DFT results

CoPtPdNi intermetallic in Pm, (001) plane strained biaxially by +1% by EAM (force field) → V/N 12.9 A^3/atom